Formula & System & Functional & Remark & Shortest bond length Si-N [Å] & Longest bond length Si-N [Å] & Bond length Si-C (to the adsorbate) [Å] \\
\hline
beta-Si₃N₄ (0001) (clean surface) & surface Si atom (bonded to 3 N, and to C of the adsorbate; 0.2 Å below the adsorbate-free surface's top heavy atom; one of 3 alike) beside reacted InMe3 (split into In (on N) and 3 × CH3 (on Si)), coverage 0.67 per nm² & r²SCAN+rVV10 & the surface is metastable, as it has a lower form; other products may be lower & 1.71 & 1.79 & 1.87 \\